Calculated properties

## WMoSe2Te2 (P3m1)
PBE+D3(BJ) results
formation energy per atom: -0.38 eV/atom

## double perovskite Ba$_2$CuWO$_6$
DFT (PBE) results
remark: doubtful: it includes the strain energy of another functional's geometry
formation energy per atom: -2.39 eV/atom

## WPtSe4 (P-3m1)
DFT-LDA results
remark: doubtful: it includes the strain energy of another functional's geometry
formation energy per atom: -0.23 eV/atom

## Hf$_2$S$_2$SeTe (P3m1)
DFT (PBE) results
remark: doubtful: it includes the strain energy of another functional's geometry
formation energy per atom: -1.19 eV/atom

## GaAlO$_3$ (R$\bar{3}$c)
r2SCAN meta-GGA results
remark: doubtful: it includes the strain energy of another functional's geometry
formation energy per atom: -2.53 eV/atom

## ZrTiCl$_8$ (P2)
PET-OMAD-S+D3(BJ) (machine-learned potential) results
formation energy per atom: -1.78 eV/atom

## BaSrMn$_2$O$_5$ (Pmc2$_1$), ferromagnetically ordered
TPSS results
remark: doubtful: it includes the strain energy of another functional's geometry
formation energy per atom: -2.28 eV/atom

## CuNiSeTe (R3m)
PET-OMat-S (machine-learned potential) results
formation energy per atom: -0.08 eV/atom

## Al4AsN3 (P-43m)
PET-OMat-S (machine-learned potential) results
formation energy per atom: -0.84 eV/atom

## ZrSi$_5$N$_8$ (Pm)
AM05 results
remark: doubtful: it includes the strain energy of another functional's geometry
formation energy per atom: -1.20 eV/atom

## Cu$_2$GaAlTe$_4$ (I$\bar{4}$)
DFT (PBE) results
formation energy per atom: -0.30 eV/atom

## Pb$_4$Sn$_3$Se$_7$ (R3m)
r2SCAN meta-GGA results
remark: doubtful: it includes the strain energy of another functional's geometry
formation energy per atom: -0.56 eV/atom

## Zr$_4$S$_7$Se (R3m)
PET-MAD-S 1.6 (machine-learned potential) results
formation energy per atom: -1.79 eV/atom

## rutile tungsten(IV) oxide
DFT (PBE) results
remark: doubtful: it includes the strain energy of another functional's geometry
formation energy per atom: -1.91 eV/atom
experiment: WO2 (monoclinic, P21/c): formation enthalpy -590 kJ/mol, or -2.04 eV/atom

## SnCdSeTe (R3m)
r²SCAN+rVV10+SOC results
remark: doubtful: it includes the strain energy of another functional's geometry
formation energy per atom: -0.40 eV/atom

## HfFe4Si2 (P42/mnm)
DFT (PBE) results
formation energy per atom: -0.49 eV/atom

## ZrTiS4 (P4/nbm), started as Pban
PET-OMat-S (machine-learned potential) results
formation energy per atom: -1.18 eV/atom

## AuSbO$_2$ (P4mm)
SevenNet-l3i5 (machine-learned potential) results
formation energy per atom: -0.44 eV/atom

## ScInGa$_2$O$_6$ (R3)
AM05 results
remark: doubtful: it includes the strain energy of another functional's geometry
formation energy per atom: -2.14 eV/atom

## Ga7AsSb6 (R3m)
DFT (PBE) results
formation energy per atom: -0.18 eV/atom

## W$_3$MoTe$_8$ (Pm)
DFT-LDA results
remark: doubtful: it includes the strain energy of another functional's geometry
formation energy per atom: -0.16 eV/atom

## DyNiAl$_4$ (Cmcm)
DFT (PBE) results
formation energy per atom: -0.55 eV/atom

## Co$_4$GeP (P$\bar{6}$m2)
SevenNet-0 (machine-learned potential) results
formation energy per atom: -0.22 eV/atom

## Cs$_4$Si$_3$S$_3$ (Fmm2)
PET-OMAD-S (machine-learned potential) results
formation energy per atom: -0.54 eV/atom

## SrPbTi2O6 (P4/mmm)
r2SCAN meta-GGA results
remark: doubtful: it includes the strain energy of another functional's geometry
formation energy per atom: -3.03 eV/atom

## Sc$_2$GaAl$_3$N$_6$ (P3m1)
PW91 results
remark: doubtful: it includes the strain energy of another functional's geometry
formation energy per atom: -1.24 eV/atom

## TaW (R-3m)
DFT (PBE) results
formation energy per atom: -0.06 eV/atom

## Li$_2$PbHfSe$_4$ (Pmm2)
PET-OMat-S (machine-learned potential) results
formation energy per atom: -1.04 eV/atom

## Ca$_2$BiNbO$_6$ (I4/m)
r2SCAN meta-GGA results
formation energy per atom: -2.62 eV/atom

## CrNbC$_2$ (P4/mmm)
PET-OMat-S (machine-learned potential) results
formation energy per atom: -0.08 eV/atom

## lithium persulfide (P$\bar{6}$2m)
PET-OMat-S (machine-learned potential) results
formation energy per atom: -0.92 eV/atom

## Sn$_2$Ge$_5$C (P3m1)
DFT (PBEsol) results
formation energy per atom: 0.33 eV/atom